First-principles data

Na<sub>2</sub>Pd<sub>3</sub>Se<sub>4</sub> (Fddd) by PET-OMAD-S (machine-learned potential) => bulk modulus B<sub>0</sub> 27 GPa